Calculated properties

crystal & symmetry & method & incompressibility [GPa] \\
\hline
ordered AgInSe$_{0.75}$S$_{1.25}$ & P1, no. 1 & MACE-MPA-0 (machine-learned potential) & 45 \\